DFT results

We ran r2SCAN+rVV10//rev-vdW-DF2 on CH₃CNHCH₂* → CH₃CNHCH* + H* on Ru(10-15) (remark: the same calculation in rev-vdW-DF2 missed its lab check) and found that its activation barrier from the adsorbed reactant is 0.44 eV.